First-principles data

[transition-state theory on HSE06-D3(BJ)//r2SCAN+rVV10] methylated a-SiO2 slab modeling SiOCH, bearing 2.8 Si-CH3 groups and 1.4 OH groups per nm², Co(CO)3(NO) adsorbed, 1.45 nm² surface unit cell (remark: not checked against measurements; its electronic state is in doubt; one patch of a glass that a learned potential made; the slab may have a lower form): Arrhenius activation energy of molecular desorption (250 °C) = 0.46 eV, log10 of the rate constant of molecular desorption in s⁻¹ (150 °C) = 11.4, log10 of the rate constant of molecular desorption in s⁻¹ (250 °C) = 12.5
[transition-state theory on ωB97M-V//r2SCAN+rVV10] amorphous Si3N4 with 4.3 NH2 and 4.3 NH per 100 Å² of surface, bis(cyclopentadienyl)ruthenium adsorbed on a full inhibitor layer of acetylacetone (enol) (bound by Hacac + NH2* → C5H7O2* + NH3; 3.4 per nm²), 1.16 nm² surface unit cell (remark: not checked against measurements; one patch of a glass that a learned potential made; the slab has a lower form; with estimated vibrations): Arrhenius activation energy of molecular desorption (250 °C) = 0.61 eV, log10 of the rate constant of molecular desorption in s⁻¹ (150 °C) = 9.0, log10 of the rate constant of molecular desorption in s⁻¹ (250 °C) = 10.4, log10 of the rate constant of molecular desorption in s⁻¹ (350 °C) = 11.4
[transition-state theory on r2SCAN+rVV10] bare Ru(0001), tetrakis(dimethylamido)hafnium adsorbed on a full inhibitor layer of benzotriazole (bound by benzotriazole → C6H5N3*; 1.9 per nm²), 1.57 nm² cell (remark: not checked against measurements; with estimated vibrations): Arrhenius activation energy of molecular desorption (250 °C) = 1.49 eV, log10 of the prefactor of molecular desorption in s⁻¹ (250 °C) = 23.6, log10 of the rate constant of molecular desorption in s⁻¹ (150 °C) = 5.8, log10 of the rate constant of molecular desorption in s⁻¹ (250 °C) = 9.3, log10 of the rate constant of molecular desorption in s⁻¹ (350 °C) = 11.5